Formula  Space group  Theory  Result  experiment
VO$_{2}$(M1)  P2$_{1}$/c, #14  r²SCANh  computed band gap 1.68 eV  band gap 0.7 eV (monoclinic M1, approximate, insulating phase below 68 C)
rhombohedral NiTiF$_{6}$  R-3, #148  r²SCAN+rVV10  computed least direct gap 2.80 eV  -